According to PBEsol on HSE06 geometries, the N_O–Zr_Al complex in sapphire (aluminium oxide) (charge -1, spin 1/2, about C1 symmetry, nucleus: Al with 6 O at 1.84 to 2.00 Å, 3.47 Å from the atom with the most spin) (remark: the isotropic part lacks core polarization) has an isotropic ²⁷Al hyperfine coupling a of 24.8 MHz and an axial ²⁷Al hyperfine coupling b (A∥ = a + 2b) of 1.47 MHz.

According to DD-PBE0 on HSE06 geometries, S on N's site next to a vacancy of N in wurtzite AlN in P63mc (charge +1, spin 1/2, about C1 symmetry, nucleus: Al with 3 N at 1.87 to 1.91 Å, 3.11 Å from the atom with the most spin) (remark: the isotropic part lacks core polarization) has an isotropic ²⁷Al hyperfine coupling a of 188 MHz and an axial ²⁷Al hyperfine coupling b (A∥ = a + 2b) of 12.9 MHz.